First-principles data

We ran transition-state theory on r²SCAN+rVV10 (no better than guessing on published processes) on the initial uptake of dichlorobis(cyclopentadienyl)hafnium after the inhibitor (dimethylamino)trimethylsilane (100 Pa; a full layer wherever it stays) on bare W(110) versus amorphous SiO2 with 4.1 OH per nm² (precursor at 10 Pa) (remark: this method missed its lab check on sticking probabilities; first steps on ideal surfaces, not a film's selectivity; one patch of a glass that a learned potential made; the reference surface relaxed to a lower form; the slab has a lower form; this approach missed its lab check on selectivity; uptake on SiO2 may be too high; uptake on W(110) is rough) and found that its log10 of the ratio of the uptake rate on W(110) to that on SiO₂ at 150 °C is 25.5 and its log10 of the ratio of the uptake rate on W(110) to that on SiO₂ at 250 °C is 20.9.

We ran optB88-vdW//rev-vdW-DF2 on SiHF3 adsorbed on Si-terminated tetragonal WSi2(112) (remark: the same calculation in rev-vdW-DF2 missed its lab check) and found that its energy of adsorption (negative = exothermic) is -0.29 eV and its formation energy w.r.t. HF(g) + SiH₄(g) + H₂(g) is -4.36 eV.